Task: estimate the HSE06 result for BaSrZnP2 (barium strontium zinc phosphide) (space group Cmc21, #36).
Answer: calculated band gap Eg 1.35 eV

Task: estimate the LDA result for the Sr-Pt-Zn compound SrPtZn (space group P-62m, #189) (remark: without LO-TO splitting).
Answer: highest-frequency Γ mode without LO–TO splitting 191 cm⁻¹

Task: estimate the r2SCAN+D3(BJ) result for the (10-11) face of HfPt2O6 (hafnium platinum oxide) (space group P-31m, #162) (12.5 Å film).
Answer: γ_surf 1.86 J/m²

Q: What does PBEsol give for oxygen substituting for nitrogen (site 1 of 3) in InGa6N7 (indium gallium nitride) (space group R3, #146) (1 in 14)?
A: The calculated largest spacing between adjacent energy levels near the Fermi level is 1.057 eV and the calculated E_LUMO − E_HOMO is 0.000 eV.